Relaxed structures from a DFT study of these cases:
- an N vacancy with added 2 H near the interface of Al2SiO5 on GaN(0001)
- an N vacancy near the interface of Al2SiO5 on GaN(0001)

They can include metastable forms and reference structures, such as a clean host or a free molecule. Learned potentials proposed many of the starting structures, and made any amorphous part.

A periodic cell (Al30Ga75H6N74O76Si15, charge -1), relaxed in HSE06:
276
Lattice="11.4785 0 0 -0.4415 11.47 0 0.5053 -0.5656 23.5528" pbc="T T T"
N 3.585 0.929 0.031
N 0.994 10.141 0.046
N 0.465 1.667 0.06
N 2.695 3.97 0.091
N 8.069 5.556 0.084
N 10.281 7.851 0.074
N 7.232 8.604 0.06
N 9.375 10.874 0.081
Ga 8.457 0.73 0.507
Ga 5.381 1.499 0.502
Ga 3.635 7.542 0.548
Ga 10.681 3.009 0.643
Ga 7.569 3.734 0.551
Ga 4.508 4.522 0.587
Ga 1.416 5.306 0.63
Ga 9.869 6.009 0.62
Ga 6.689 6.826 0.64
Ga 5.844 9.835 0.579
Ga 2.815 10.561 0.602
Ga 2.241 2.197 0.69
Ga 0.585 8.337 0.666
Ga 8.931 9.085 0.734
Ga -0.338 11.382 0.718
N 8.459 0.691 2.483
N 5.389 1.449 2.476
N 7.587 3.742 2.514
N 4.508 4.505 2.55
N 3.611 7.57 2.537
N 5.837 9.886 2.538
N 2.283 2.198 2.607
N 10.675 2.986 2.58
N 1.418 5.305 2.573
N 9.814 6.043 2.57
N 6.713 6.814 2.591
N 0.554 8.338 2.593
N 8.935 9.102 2.643
N 2.75 10.621 2.554
N -0.356 11.376 2.628
Ga 6.702 0.193 3.186
Ga 3.636 0.929 3.198
Ga 0.512 1.702 3.235
Ga 8.899 2.472 3.177
Ga 5.822 3.229 3.172
Ga 2.744 4.008 3.183
Ga 11.135 4.77 3.21
Ga 8.034 5.526 3.189
Ga 4.936 6.294 3.186
Ga 1.879 7.068 3.237
Ga 10.264 7.819 3.237
Ga 7.144 8.598 3.219
Ga 4.068 9.349 3.197
Ga 0.999 10.121 3.247
Ga 9.341 10.9 3.23
N 6.698 0.189 5.144
N 3.614 0.94 5.141
N 8.904 2.466 5.124
N 5.815 3.226 5.124
N 2.736 4.009 5.123
N 11.132 4.761 5.146
N 8.03 5.522 5.141
N 4.933 6.3 5.139
N 0.508 1.693 5.162
N 1.863 7.07 5.172
N 10.252 7.829 5.175
N 7.139 8.601 5.165
N 4.053 9.367 5.156
N 0.983 10.126 5.186
N 9.348 10.89 5.166
Ga 11.561 -0.088 5.827
Ga 8.467 0.691 5.798
Ga 5.357 1.456 5.813
Ga 2.283 2.226 5.764
Ga 10.671 2.977 5.778
Ga 7.576 3.731 5.776
Ga 4.499 4.512 5.775
Ga 1.422 5.277 5.784
Ga 9.804 6.033 5.774
Ga 6.697 6.804 5.777
Ga 3.63 7.583 5.814
Ga 0.545 8.342 5.823
Ga 8.909 9.102 5.803
Ga 5.81 9.873 5.813
Ga 2.742 10.648 5.859
N 8.483 0.683 7.737
N 2.231 2.262 7.672
N 10.666 2.977 7.717
N 7.572 3.721 7.724
N 4.497 4.511 7.72
N 1.418 5.287 7.719
N 9.811 6.024 7.707
N 6.695 6.801 7.722
N 11.554 -0.105 7.776
N 5.326 1.453 7.758
N 3.633 7.588 7.758
N 0.548 8.339 7.758
N 8.91 9.091 7.751
N 5.802 9.873 7.764
N 2.728 10.667 7.818
Ga 11.144 4.75 8.342
Ga 8.033 5.521 8.303
Ga 10.255 7.811 8.349
Ga 6.694 0.209 8.357
Ga 0.505 1.697 8.364
Ga 8.92 2.468 8.373
Ga 5.794 3.223 8.389
Ga 2.73 4.008 8.366
Ga 4.931 6.283 8.395
Ga 1.875 7.053 8.386
Ga 7.132 8.587 8.378
Ga 9.345 10.866 8.428
Ga 3.518 1.031 8.548
Ga 4.03 9.372 8.468
Ga 0.98 10.116 8.473
N 8.061 5.52 10.226
N 6.803 0.208 10.264
N 0.503 1.659 10.32
N 8.963 2.482 10.328
N 5.82 3.213 10.34
N 2.747 3.977 10.316
N 11.173 4.727 10.289
N 4.948 6.232 10.345
N 1.893 7.005 10.316
N 10.26 7.753 10.279
N 7.124 8.563 10.32
N 4.049 9.309 10.429
N 0.928 10.019 10.423
N 9.35 10.83 10.404
Ga 2.413 2.031 10.685
Ga 9.824 5.987 10.833
Ga 7.606 3.771 10.86
Ga 1.451 5.237 10.946
Ga 6.717 6.76 10.881
Ga 0.533 8.23 10.911
Ga 5.836 9.902 10.929
Ga 11.566 -0.115 11.015
Ga 8.516 0.698 10.969
Ga 10.735 2.971 10.956
Ga 4.484 4.469 11.02
Ga 8.91 9.001 10.992
Ga 5.564 1.415 11.088
Ga 3.639 7.477 11.102
H 4.332 0.52 11.397
Ga 2.723 10.358 11.423
H 2.47 0.256 11.779
H 9.04 8.641 12.482
O 2.358 2.226 12.625
O 6.082 10.455 12.616
O 7.705 3.857 12.706
O 9.847 5.688 12.692
O 6.88 6.395 12.668
O 0.953 8.18 12.73
O 8.496 1.114 12.848
O 1.201 5.433 12.849
O 11.207 0.36 12.879
O 5.677 1.934 12.92
O 11.154 3.139 12.859
O 4.232 4.152 12.897
O 3.591 6.947 12.857
O 3.42 9.816 13.094
Al 0.776 1.791 13.403
Al 3.97 2.202 13.524
Al 7.309 2.315 13.478
Al 11.167 4.806 13.476
Al 8.256 5.461 13.494
Al 2.181 6.608 13.773
Al 9.647 0.187 13.875
O 8.216 10.123 14.007
Si 6.524 10.11 14.088
Si 0.583 8.797 14.172
Al 6.378 7.028 14.258
O 3.596 0.718 14.358
Si 4.306 4.734 14.421
Si 2.954 10.616 14.384
O 10.532 8.833 14.511
O 1.355 10.178 14.488
O 8.155 7.031 14.609
O 6.025 8.657 14.554
O 5.572 5.593 14.842
Al 8.857 8.633 14.832
O 8.813 4.506 14.873
O 0.947 1.747 15.088
O 4.111 3.197 15.098
O 2.979 5.469 15.098
O 1.208 7.515 15.054
O 6.556 -0.31 15.211
O 7.355 2.355 15.163
O 11.236 5.253 15.261
O 9.902 0.706 15.482
O 3.604 10.272 15.907
Si 9.816 4.769 16.029
Al 0.14 6.774 16.407
O 8.605 9.212 16.409
Al 1.104 0.856 16.493
Si 6.762 2.424 16.6
Al 5.645 -0.375 16.662
Al 3.702 2.438 16.734
O 5.372 1.532 16.812
O 10.144 3.383 16.86
O 0.817 10.63 16.916
Al 9.532 1.322 16.999
O 1.792 3.535 17.004
Al 2.799 5.058 16.951
O 9.74 6.123 16.959
O 2.753 1.014 17.203
O 6.662 3.877 17.235
O 1.495 6.205 17.411
O 11.214 8.181 17.368
Al 2.69 10.678 17.407
O 7.834 1.589 17.578
Al 0.258 3.251 17.72
O 4.059 3.915 17.716
O 3.916 6.627 17.699
O 6.734 6.778 17.756
Si 8.171 9.689 17.829
O 6.561 10.131 17.795
O 11.35 1.399 17.864
Si 0.436 9.445 17.968
O 9.415 -0.299 18.216
Al 8.464 6.735 18.218
O 2.064 9.076 18.201
O 4.243 10.855 18.246
Al 2.437 7.34 18.448
Si 5.339 6.906 18.533
Al 5.6 4.095 18.59
O 8.487 8.438 18.816
Al 10.792 0.153 19.237
O 11.337 4.099 19.184
Al 5.46 10.07 19.232
O 11.276 10.193 19.213
O 8.856 5.316 19.27
O 4.985 8.313 19.278
Al 7.558 1.733 19.419
O 9.181 2.554 19.489
O 6.209 2.82 19.643
O 5.391 5.589 19.554
Si 9.782 4.097 19.673
O 7.12 0.083 19.999
O 2.075 6.966 20.047
O 10.702 0.907 20.89
O 5.355 10.024 21.089
O 1.752 -0.368 21.312
O 1.428 2.572 21.317
O 10.135 3.832 21.303
O 2.326 4.734 21.317
O 9.393 7.3 21.321
O 7.668 1.995 21.355
O 4.611 2.631 21.413
O 6.351 7.495 21.361
O 2.926 9.043 21.374
O 8.038 9.835 21.362
Al 9.446 2.154 21.529
Si 6.241 2.944 21.522
O 6.691 4.487 21.507
Al 5.66 5.878 21.52
O 0.306 6.043 21.484
Si 2.408 6.365 21.499
O 4.046 6.684 21.506
Al 4.607 8.439 21.546
O 0.232 8.655 21.467
Si 6.762 10.79 21.497
Al 0.47 4.242 21.583
Al 7.928 8.125 21.72
Al 0.838 0.996 21.762
Al 3.054 3.217 21.802
Si 1.521 9.595 21.828
Si 10.878 7.323 21.875
H 4.04 0.361 22.566
H 8.532 5.005 22.619
H 9.878 10.228 22.618
N 7.179 -0.34 23.261
N 9.466 1.934 23.425
N 6.311 2.695 23.419
N 2.314 6.532 23.373
N 11.691 4.178 23.517
N 5.469 5.722 23.536
N 4.628 8.745 23.503

A periodic cell (Al30Ga75H6N74O76Si15, charge -1), relaxed in HSE06:
276
Lattice="11.4785 0 0 -0.4415 11.47 0 0.5053 -0.5656 23.5528" pbc="T T T"
N 3.564 0.933 0.02
N 0.442 1.673 0.049
N 0.972 10.148 0.033
N 2.67 3.974 0.077
N 8.042 5.56 0.076
N 10.258 7.857 0.061
N 7.209 8.606 0.057
N 9.352 10.879 0.074
Ga 8.437 0.737 0.506
Ga 5.359 1.504 0.496
Ga 7.543 3.74 0.546
Ga 3.61 7.545 0.54
Ga 10.658 3.017 0.632
Ga 4.48 4.527 0.58
Ga 1.391 5.309 0.617
Ga 9.845 6.013 0.606
Ga 6.663 6.829 0.635
Ga 5.822 9.838 0.576
Ga 2.792 10.567 0.592
Ga 2.219 2.201 0.678
Ga 0.562 8.342 0.653
Ga 8.909 9.09 0.726
Ga -0.361 11.387 0.707
N 8.433 0.697 2.476
N 5.364 1.454 2.467
N 7.561 3.747 2.506
N 4.481 4.51 2.54
N 3.586 7.573 2.526
N 5.812 9.891 2.53
N 2.725 10.626 2.543
N 2.259 2.201 2.594
N 10.65 2.991 2.569
N 1.393 5.306 2.559
N 9.789 6.046 2.555
N 6.686 6.819 2.582
N 0.528 8.342 2.578
N 8.909 9.107 2.633
N -0.383 11.382 2.617
Ga 6.676 0.198 3.178
Ga 3.611 0.933 3.189
Ga 0.488 1.71 3.222
Ga 8.874 2.477 3.17
Ga 5.796 3.234 3.165
Ga 2.718 4.01 3.176
Ga 11.109 4.775 3.199
Ga 8.009 5.531 3.18
Ga 4.91 6.298 3.178
Ga 1.853 7.07 3.222
Ga 10.237 7.823 3.222
Ga 7.118 8.603 3.212
Ga 4.043 9.352 3.187
Ga 0.972 10.126 3.232
Ga 9.312 10.905 3.22
N 6.669 0.194 5.133
N 3.589 0.943 5.129
N 0.484 1.703 5.147
N 8.877 2.47 5.116
N 5.79 3.233 5.115
N 2.71 4.008 5.115
N 11.105 4.766 5.134
N 8.003 5.529 5.129
N 4.906 6.303 5.128
N 4.027 9.369 5.142
N 1.836 7.068 5.154
N 10.22 7.833 5.157
N 7.108 8.606 5.157
N 0.951 10.13 5.168
N 9.311 10.897 5.153
Ga 11.525 -0.078 5.8
Ga 8.432 0.698 5.795
Ga 5.333 1.463 5.803
Ga 2.259 2.225 5.761
Ga 10.644 2.982 5.768
Ga 7.551 3.74 5.766
Ga 4.47 4.516 5.768
Ga 1.396 5.277 5.775
Ga 9.777 6.038 5.763
Ga 6.668 6.809 5.769
Ga 3.602 7.585 5.799
Ga 0.515 8.341 5.797
Ga 8.88 9.106 5.791
Ga 5.781 9.881 5.807
Ga 2.714 10.648 5.839
N 11.502 -0.087 7.739
N 8.437 0.693 7.737
N 5.306 1.467 7.745
N 2.213 2.249 7.673
N 10.64 2.982 7.705
N 7.551 3.735 7.711
N 4.466 4.517 7.711
N 1.394 5.28 7.709
N 9.784 6.029 7.695
N 6.665 6.808 7.712
N 3.602 7.586 7.739
N 0.515 8.332 7.724
N 8.878 9.095 7.738
N 5.77 9.884 7.759
N 2.69 10.659 7.792
Ga 11.117 4.754 8.331
Ga 8.007 5.534 8.298
Ga 10.226 7.816 8.336
Ga 6.652 0.219 8.369
Ga 0.477 1.7 8.353
Ga 8.893 2.479 8.363
Ga 5.773 3.242 8.379
Ga 2.705 3.997 8.366
Ga 4.9 6.289 8.389
Ga 1.843 7.053 8.364
Ga 7.1 8.592 8.368
Ga 0.915 10.121 8.41
Ga 9.303 10.873 8.41
Ga 3.508 1.013 8.53
Ga 3.995 9.365 8.458
N 8.042 5.55 10.221
N 6.712 0.237 10.299
N 0.474 1.659 10.306
N 8.938 2.497 10.319
N 5.826 3.284 10.323
N 2.721 3.944 10.315
N 11.149 4.731 10.278
N 4.91 6.255 10.338
N 1.856 7.008 10.293
N 10.229 7.759 10.264
N 7.089 8.578 10.313
N 0.779 10.034 10.334
N 3.996 9.335 10.416
N 9.266 10.847 10.386
Ga 2.422 1.951 10.691
Ga 9.808 5.999 10.823
Ga 10.72 2.975 10.944
Ga 7.597 3.802 10.851
Ga 1.434 5.232 10.923
Ga 6.68 6.772 10.882
Ga 0.508 8.251 10.883
Ga 5.789 9.913 10.885
Ga 11.477 -0.1 10.977
Ga 8.451 0.726 10.95
Ga 4.45 4.488 11.003
Ga 8.881 9.005 10.971
Ga 5.459 1.512 11.065
Ga 3.59 7.519 11.075
Ga 2.555 10.662 11.159
H 4.177 0.681 11.565
H 9.014 8.638 12.461
O 2.339 2.1 12.612
O 7.721 3.87 12.699
O 9.851 5.693 12.684
O 6.876 6.414 12.673
O 0.952 8.211 12.694
O 5.895 10.278 12.682
O 8.452 1.096 12.836
O 1.193 5.429 12.833
O 3.574 6.947 12.824
O 11.169 0.349 12.864
O 5.7 1.95 12.94
O 11.15 3.13 12.857
O 4.185 4.132 12.88
H 4.477 9.863 13.08
Al 0.752 1.759 13.396
O 3.554 9.667 13.378
Al 3.973 2.161 13.486
Al 7.316 2.336 13.479
Al 11.166 4.801 13.465
Al 8.263 5.468 13.48
Al 2.179 6.596 13.755
Al 9.622 0.192 13.854
O 8.184 10.122 13.963
Si 0.582 8.802 14.139
Si 6.523 10.074 14.142
Al 6.387 7.006 14.283
O 3.644 0.699 14.392
Si 4.287 4.71 14.404
O 10.53 8.885 14.475
O 1.391 10.16 14.484
Si 2.961 10.62 14.521
O 8.175 7.028 14.604
O 6.06 8.627 14.662
O 5.558 5.566 14.823
Al 8.862 8.636 14.805
O 8.795 4.518 14.875
O 1.187 7.509 15.016
O 0.954 1.715 15.079
O 4.096 3.175 15.077
O 2.967 5.46 15.085
O 6.526 -0.321 15.224
O 7.381 2.352 15.168
O 11.223 5.259 15.251
O 9.864 0.72 15.458
Si 9.805 4.784 16.024
O 3.594 10.308 16.034
Al 0.132 6.789 16.387
O 8.586 9.253 16.367
Al 1.129 0.919 16.535
Si 6.78 2.439 16.599
Al 5.654 -0.362 16.712
Al 3.757 2.436 16.718
O 5.393 1.541 16.814
O 10.12 3.404 16.872
Al 2.765 5.059 16.937
O 0.843 10.687 16.943
Al 9.524 1.329 16.983
O 1.728 3.57 17.012
O 9.738 6.14 16.956
O 6.654 3.892 17.227
O 2.769 1.07 17.256
O 11.218 8.227 17.307
O 1.484 6.236 17.397
Al 2.692 10.736 17.519
O 7.834 1.601 17.585
O 4.044 3.926 17.688
O 3.903 6.647 17.691
O 6.72 6.79 17.741
Al 11.695 3.283 17.752
Si 8.164 9.704 17.8
O 6.55 10.145 17.792
O 11.33 1.423 17.87
Si 0.431 9.473 17.953
O 9.405 -0.288 18.193
Al 8.447 6.745 18.205
O 2.05 9.104 18.234
O 4.255 10.918 18.327
Al 2.428 7.36 18.444
Si 5.326 6.921 18.522
Al 5.584 4.107 18.579
O 8.487 8.451 18.777
Al 10.768 0.161 19.234
O 11.307 4.122 19.223
O 11.245 10.198 19.199
O 8.824 5.331 19.264
O 4.984 8.33 19.27
Al 5.473 10.081 19.257
Al 7.538 1.74 19.424
O 9.154 2.571 19.502
O 5.376 5.601 19.54
O 6.184 2.823 19.628
Si 9.742 4.116 19.692
O 7.129 0.078 20.003
O 2.056 6.973 20.038
O 10.674 0.915 20.885
O 5.352 10.028 21.103
O 1.726 -0.362 21.295
O 1.401 2.577 21.302
O 10.091 3.851 21.319
O 2.304 4.738 21.3
O 9.373 7.305 21.306
O 7.637 2 21.352
O 4.585 2.634 21.401
O 6.332 7.498 21.354
O 2.912 9.06 21.362
O 8.03 9.833 21.364
Al 9.417 2.164 21.528
Si 6.212 2.948 21.52
O 6.664 4.49 21.494
Al 5.637 5.884 21.513
O 0.286 6.051 21.473
Si 2.386 6.369 21.488
O 4.025 6.693 21.494
Al 4.588 8.447 21.547
O 0.214 8.661 21.453
Si 6.759 10.793 21.507
Al 0.442 4.249 21.56
Al 7.909 8.123 21.723
Al 0.813 1.002 21.753
Al 3.027 3.221 21.79
Si 1.502 9.604 21.816
Si 10.858 7.331 21.863
H 4.021 0.365 22.555
H 8.504 5.007 22.611
H 9.85 10.234 22.61
N 7.164 -0.335 23.263
N 9.44 1.94 23.42
N 6.284 2.701 23.411
N 2.292 6.537 23.361
N 11.667 4.183 23.501
N 5.445 5.726 23.526
N 4.606 8.748 23.498

A periodic cell (Al30Ga75H6N74O76Si15, charge +4, net moment 1 μB), relaxed in HSE06:
276
Lattice="11.4785 0 0 -0.4415 11.47 0 0.5053 -0.5656 23.5528" pbc="T T T"
N 3.58 0.933 0.047
N 4.936 6.292 0.004
N 0.454 1.677 0.083
N 2.673 3.974 0.089
N 8.049 5.551 0.077
N 10.264 7.843 0.072
N 7.22 8.603 0.092
N 0.979 10.146 0.062
N 9.37 10.874 0.1
Ga 5.373 1.508 0.496
Ga 3.598 7.545 0.543
Ga 8.466 0.719 0.554
Ga 7.549 3.748 0.582
Ga 4.479 4.52 0.582
Ga 1.388 5.309 0.611
Ga 9.848 6.011 0.615
Ga 6.674 6.821 0.637
Ga 5.829 9.825 0.595
Ga 2.798 10.566 0.606
Ga 2.231 2.204 0.692
Ga 10.687 3.018 0.678
Ga 0.563 8.337 0.652
Ga 8.932 9.084 0.736
Ga -0.346 11.388 0.727
N 8.465 0.692 2.517
N 5.388 1.459 2.481
N 7.581 3.746 2.541
N 2.277 2.202 2.621
N 10.677 2.988 2.615
N 4.494 4.498 2.554
N 1.403 5.297 2.571
N 9.806 6.041 2.577
N 6.709 6.807 2.59
N 3.599 7.569 2.562
N 0.539 8.336 2.591
N 5.83 9.883 2.569
N 2.744 10.625 2.59
N -0.366 11.387 2.648
N 8.937 9.105 2.653
Ga 6.705 0.204 3.159
Ga 3.634 0.947 3.176
Ga 0.514 1.706 3.247
Ga 8.899 2.477 3.184
Ga 5.818 3.238 3.167
Ga 2.729 4.009 3.178
Ga 11.125 4.775 3.213
Ga 8.032 5.531 3.19
Ga 4.937 6.285 3.151
Ga 1.852 7.06 3.208
Ga 10.256 7.815 3.23
Ga 7.154 8.584 3.19
Ga 4.063 9.343 3.178
Ga 0.973 10.116 3.216
Ga 9.338 10.897 3.238
N 6.718 0.208 5.129
N 8.913 2.471 5.147
N 5.826 3.237 5.138
N 4.95 6.282 5.122
N 3.624 0.964 5.157
N 0.522 1.698 5.202
N 2.728 4.005 5.152
N 11.124 4.761 5.165
N 8.032 5.535 5.156
N 1.834 7.056 5.165
N 10.249 7.828 5.189
N 7.16 8.583 5.152
N 4.06 9.359 5.238
N 0.95 10.12 5.178
N 9.341 10.89 5.193
Ga 3.609 7.5 5.71
Ga 5.894 9.892 5.703
Ga 2.687 10.674 5.72
Ga 11.545 -0.081 5.816
Ga 8.478 0.706 5.795
Ga 5.394 1.468 5.762
Ga 2.284 2.235 5.779
Ga 10.674 2.983 5.78
Ga 7.595 3.749 5.759
Ga 4.498 4.512 5.752
Ga 1.403 5.268 5.78
Ga 9.803 6.035 5.774
Ga 6.699 6.805 5.771
Ga 0.531 8.336 5.808
Ga 8.915 9.096 5.799
N 5.39 1.466 7.744
N 10.687 2.971 7.745
N 7.603 3.747 7.725
N 4.491 4.532 7.717
N 1.414 5.274 7.739
N 9.818 6.028 7.727
N 6.687 6.819 7.747
N 3.621 7.542 7.71
N 5.86 9.889 7.716
N 11.548 -0.098 7.793
N 8.477 0.693 7.765
N 2.283 2.214 7.778
N 0.545 8.345 7.772
N 8.894 9.091 7.774
Ga 4.073 9.35 7.763
N 2.71 10.648 7.771
Ga 3.631 0.963 8.288
Ga 5.826 3.284 8.313
Ga 8.041 5.548 8.31
Ga 10.24 7.811 8.344
Ga 6.717 0.196 8.352
Ga 0.501 1.689 8.375
Ga 8.93 2.482 8.367
Ga 2.742 4.02 8.356
Ga 11.135 4.749 8.355
Ga 4.938 6.292 8.403
Ga 1.862 7.05 8.364
Ga 7.132 8.583 8.405
Ga 0.946 10.116 8.434
Ga 9.331 10.866 8.412
H 3.707 9.383 9.848
N 8.053 5.575 10.248
N 6.682 0.191 10.325
O 3.669 1.051 10.293
N 8.944 2.484 10.349
N 5.829 3.312 10.261
N 2.745 4.01 10.33
N 11.154 4.716 10.33
N 1.885 7.033 10.3
N 10.237 7.785 10.283
N 0.505 1.657 10.368
N 4.911 6.286 10.377
N 7.056 8.611 10.402
N 0.881 10.11 10.441
N 9.272 10.852 10.401
Ga 5.472 1.551 10.849
Ga 7.613 3.818 10.837
N 3.949 9.358 10.835
Ga 2.239 2.27 10.865
Ga 1.417 5.279 10.94
Ga 9.821 6.012 10.867
Ga 6.692 6.773 10.939
Ga 0.514 8.251 10.888
Ga 11.44 -0.098 11.036
Ga 8.453 0.722 10.968
Ga 10.7 2.968 11.005
Ga 4.498 4.511 11.009
Ga 8.893 9.016 11.007
Ga 5.799 9.922 11.016
Ga 3.571 7.437 11.193
Ga 2.517 10.643 11.365
H 9.01 8.716 12.511
O 5.578 1.836 12.691
O 2.288 2.071 12.712
O 7.648 3.836 12.685
O 9.835 5.596 12.713
O 6.824 6.362 12.722
O 0.729 7.862 12.677
O 11.087 0.297 12.933
O 8.358 1.045 12.858
O 4.204 4.08 12.859
O 1.25 5.283 12.853
O 5.62 10.444 12.917
O 11.178 3.011 12.992
O 3.517 7.062 12.957
H 4.796 10.966 13.15
Al 7.189 2.299 13.392
Al 0.732 1.594 13.492
Al 3.961 2.069 13.476
Al 11.184 4.729 13.483
Al 8.231 5.423 13.514
O 3.858 0.292 13.743
Al 2.124 6.522 13.796
Al 9.508 0.18 13.948
O 1.461 9.929 13.894
O 8.013 10.1 14.05
Si 0.487 8.647 14.055
Al 6.334 6.935 14.349
Si 4.277 4.586 14.403
Si 6.376 10.031 14.37
O 10.48 8.922 14.453
O 8.12 7.027 14.632
O 5.898 8.552 14.668
Si 2.313 11.049 14.683
Al 8.832 8.617 14.847
O 1.602 0.835 14.938
O 8.713 4.503 14.933
O 5.531 5.45 14.866
O 3.98 3.029 15.032
O 1.113 7.453 15.045
O 7.03 2.412 15.06
O 2.995 5.412 15.073
O 11.233 5.156 15.239
O 6.432 -0.361 15.441
O 9.851 0.88 15.48
O 3.088 10.412 15.901
Si 9.8 4.752 16.019
O 8.724 9.27 16.41
Al 0.161 6.662 16.467
Si 6.603 2.548 16.552
Al 1.188 0.903 16.748
O 1.587 2.811 16.724
Al 3.503 2.433 16.837
O 10.119 3.358 16.82
O 0.457 10.623 16.774
O 5.236 1.686 16.873
Al 3.131 5.429 16.897
O 9.823 6.15 16.928
Al 6.231 0.009 17.098
Al 9.495 1.336 17.115
O 6.634 3.958 17.255
O 7.58 1.415 17.448
O 1.549 5.977 17.357
O 2.795 0.903 17.546
O 3.922 4.005 17.634
O 3.882 6.869 17.647
O 0.241 8.013 17.644
Al 2.998 10.724 17.592
Al 11.686 3.175 17.704
O 6.735 6.867 17.784
O 11.29 1.38 17.947
Si 8.34 9.658 17.881
O 6.755 10.091 17.94
Si 0.502 9.574 17.979
O 9.431 -0.269 18.239
Al 8.469 6.706 18.245
O 2.149 9.324 18.303
O 4.556 10.96 18.293
Al 2.114 7.448 18.394
Si 5.32 6.993 18.547
Al 5.526 4.117 18.604
O 8.698 8.383 18.793
O 9.139 2.515 19.139
O 11.333 4.102 19.102
O 8.839 5.25 19.196
O 11.261 10.209 19.239
Al 10.779 0.167 19.308
O 5.022 8.365 19.348
Al 5.613 10.036 19.345
Al 7.533 1.773 19.469
O 5.282 5.628 19.482
O 6.149 2.817 19.606
Si 9.762 4.016 19.565
O 2.044 6.991 20.006
O 7.179 0.121 20.088
O 10.652 0.931 20.942
O 10.114 3.737 21.187
O 5.381 10.046 21.158
O 1.706 -0.364 21.326
O 7.727 2.151 21.298
O 1.407 2.577 21.311
O 2.308 4.74 21.289
O 9.365 7.256 21.329
O 4.599 2.649 21.417
O 6.33 7.497 21.387
O 2.911 9.073 21.385
O 8.043 9.8 21.368
Si 6.218 2.988 21.537
O 6.625 4.533 21.459
O 0.292 6.034 21.467
Si 2.363 6.375 21.462
O 4.003 6.709 21.499
O 0.217 8.645 21.479
Al 0.45 4.231 21.564
Al 5.603 5.91 21.571
Al 4.579 8.461 21.557
Si 6.797 10.781 21.566
Al 9.457 2.137 21.677
Al 0.825 1.01 21.787
Al 3.034 3.228 21.796
Al 7.917 8.094 21.759
Si 1.496 9.602 21.837
Si 10.856 7.312 21.869
H 4.028 0.358 22.581
H 8.509 5.001 22.611
H 9.87 10.233 22.636
N 7.201 -0.329 23.302
N 6.308 2.706 23.408
N 2.288 6.531 23.367
N 9.45 1.936 23.513
N 11.655 4.173 23.5
N 4.611 8.748 23.528
